Simulation summary

Q: What does r2SCAN meta-GGA give for cubic NaGa₄F₁₂ (Im-3)?
A: The E_f is -2.75 eV atom⁻¹.

Task: estimate the r2SCAN meta-GGA result for monoclinic GdAlNb₂O₆ (C2).
Answer: E_f -3.08 eV atom⁻¹